Calculated properties

| crystal | space group | system | functional | result |
|---|---|---|---|---|
| MgVH6 | R-3m | - | PBEsol | density of states within about 0.2 eV of the Fermi level 0.298 states/eV per atom; spin polarisation near the Fermi level 3.79 %; largest spin moment on one atom 0.167 μB |
| Nb5C4N | R-3m | P = 10 GPa | SG4 | density of states within about 0.2 eV of the Fermi level 0.360 states/eV per atom |
| PuZn2 | Fd-3m | - | PBEsol+SOC | density of states within about 0.2 eV of the Fermi level 1.710 states/eV per atom; largest spin moment on one atom 4.778 μB; largest orbital moment on one atom, in size 2.100 μB |
| PdNiSn | P4/nmm | - | r2SCAN | density of states within about 0.2 eV of the Fermi level 0.249 states/eV per atom |